Simulation summary

Compound & Symmetry & Case & Functional & Remark & ΔE_sub [eV] \\
\hline
monoclinic LaTaO4 & P21/c & Sc substituting for Ta, 1 in 4 & HSE06 & - & 4.26 \\
Mo4V3 & R-3 & Fe_Mo defect (next to 2 Mo and 6 V), 1 in 16 & r2SCAN & doubtful & 0.65 \\
RbSb & P21/c & S_Sb defect (8-fold site), 1 in 16 & LDA & doubtful: it includes the strain energy of another functional's geometry & -0.45 \\
As2CaRu2 & I4/mmm & Sn_As defect, 1 in 10 & PET-OMAD-S (machine-learned potential) & - & 0.97 \\
inverse spinel Ga2NiO4 & Imma & F_O defect (next to 3 Ga and 1 Ni), 1 in 16 & WC & not the ground state; doubtful: it includes the strain energy of another functional's geometry & 0.63 \\
Al3As4Ga & R3m & Pb_Al defect (site 4 of 6), 1 in 18 & PBEsol & - & 1.99 \\
BaV2P4O14 & P-1 & Sn substituting for V, 1 in 4 & HSE06 & - & 4.51 \\
BaLaMgO6Ru & I-4 & Sr_Ba defect, 1 in 4 & HSE06 & not the ground state; doubtful: it includes the strain energy of another functional's geometry & -0.30 \\
InPd3 & Pm-3m & Lu_In defect, 1 in 8 & PBEsol & - & -1.82 \\
Ca3Au4Sn & R-3m & Cu substituting for Au (14-fold site), 1 in 16 & r²SCAN+SOC & doubtful: it includes the strain energy of another functional's geometry & 1.26 \\
Al6Cu3Ru & P3m1 & Pb_Al defect (site 1 of 6), 1 in 18 & r2SCAN & - & 1.81 \\
CoPtZn2 & Fm-3m & Cu substituting for Zn, 1 in 16 & r2SCAN & doubtful & -1.42 \\
B3Ru2 & P63/mmc & Hf_Ru defect, 1 in 16 & LDA & doubtful: it includes the strain energy of another functional's geometry & 0.84 \\
Cd2HgSeTe2 & Cmc21 & Bi_Se defect, 1 in 6 & r2SCAN & - & 2.06 \\
IrNb4Pd3Si4 & Pm & Zr_Nb defect (site 3 of 4), 1 in 8 & PET-OMAD-S (machine-learned potential) & - & -0.90 \\
beta-MgMoO4 & C2/m & V substituting for Mo (site 2 of 2), 1 in 4 & r2SCAN & - & 0.98 \\